Computed values

HISS run on holmium chromium germanide (HoCr6Ge6) [P6/mmm] finished: D(E) averaged from about 0.4 eV below to about 0.4 eV above E_F = 0.426 states/eV per atom, spin polarization near the Fermi level = -33.08 %, largest on-site spin moment = 3.322 Bohr magnetons